Computed values

r²SCAN gives cubic MgTi2O4 (space group Fd-3m) (biaxially strained by -1% in the (001) plane) a net moment of 0.27 μB per atom.

MACE-MPA-0 (machine-learned potential) gives monoclinic CdZnW2O8 (space group P2) (biaxially strained by -1% in the (001) plane) a volume of 12.3 Å³ per atom.

PET-OMAD-S (machine-learned potential) predicts that monoclinic Ti3Mo3Si5 (space group Cm) has a lowest optical phonon at the zone centre (negative if imaginary) of 66.70 cm⁻¹.

PBEsol+U gives cubic TiGeO4 (space group F-43m) (lattice parameters set to SiGeO4 values) (remark: doubtful) a mean electron mass of 0.66 electron masses.